Calculated properties

We ran the study of a defect (r²SCAN, against HSE06's band edges) on N on O's site in Zn2SiO4 (space group Pbca) and found that its defect formation energy E_f (E_F at midgap, most favorable chemical potentials) is 2.25 eV.